With r²SCAN+rVV10, we obtain for AuSb4P5 (No. 1) a formation energy of 0.03 eV atom⁻¹. Calculations on the (110) surface of PbSe2 (Pa-3) with r²SCAN+rVV10 yield a surface formation energy of 0.40 J/m².